Computed values

Compound & Case & Functional & Remark & Charge state at the electrode Fermi level [e] & Defect-induced gain in Bader electrons of the electrode \\
\hline
V_O defect in the TiN(001)–a-HfO$_{2}$–TiN(001) sandwich & site in the amorphous HfO$_{2}$ film with 3 Hf bonds, 7.2 Å from the electrode's outermost plane at interface 2, 8.6×10¹³ cm⁻² & LAK & one site in one model; only metastable here; another charge is nearly as low & 1 & 0.48 \\